According to DFT-r2SCAN, InTi3C2 MAX phase has an electron occupation of the 3d subshell per titanium atom of 2.8, an occupied Ti 3d band center relative to the Fermi level of -2.59 eV, an electron occupation of the 5s subshell per indium atom of 1.2, an occupied In 5s band center relative to the Fermi level of -5.44 eV, an electron occupation of the 5p subshell per indium atom of 2.3 and an occupied In 5p band center relative to the Fermi level of -2.84 eV. According to DFT-r2SCAN, Y3NpPu2N6 (C2/m) has an electron occupation of the 6d subshell per plutonium atom of 1.7, an occupied Pu 6d band center relative to the Fermi level of -3.12 eV, an electron occupation of the 5f subshell per plutonium atom of 5.1, an occupied Pu 5f band center relative to the Fermi level of -1.23 eV, an electron occupation of the 2p subshell per nitrogen atom of 4.0 and an occupied N 2p band center relative to the Fermi level of -3.16 eV. At the DFT-r2SCAN level, Ba4Pd3Ga (Pmm2) shows a heat of formation of -0.54 eV/atom. At the DFT-r2SCAN level, Ra2AmTaO6 (I4/m) shows an Am-site μ_spin magnitude (incl. SOC) of 5.17 μ_B and a total spin magnetization with SOC of 5.82 μB per formula unit.